DFT results

According to one-shot HSE06 on r2SCAN+rVV10 orbitals and geometries, a free-standing (001) slab of polar orthorhombic (Pca21) Hf₀.₅Zr₀.₅O₂ with 6 cation layers (polar axis c, Hf and Zr in alternate planes, with 1 × (O replaced by N on the positive face and O replaced by F on the negative face) per 26 Å² cell) (remark: not checked against measurements) has a surface energy per unit area (mean of both faces, relative to the crystal and free HF and NH3 and H2O at 0 K) of 2.12 J/m², an energy relative to the bulk monoclinic (P21/c) phase and free HF and NH3 and H2O at 0 K of 650.6 meV per cation and a ΔE_bulk of the parent phase relative to the m-phase (P21/c) of 66.7 meV per cation.

According to r2SCAN on r2SCAN+rVV10 geometries, a substrate-free ZrO₂ film 5 cation layers thick, cut parallel to the (101) plane of the tetragonal P42/nmc crystal (indices based on a 3.6 × 3.6 × 5.2 Å unit cell, +1.5% in-plane biaxial strain, no adsorbates) (remark: not checked against measurements; it may have no barrier to the lower form; only metastable) has a surface energy per unit area (mean of both faces, relative to the equally strained crystal) of 1.31 J/m², an energy above the unstrained bulk P21/c phase of 468.9 meV per cation and an abs. face-to-face vacuum-level offset of 0.01 eV.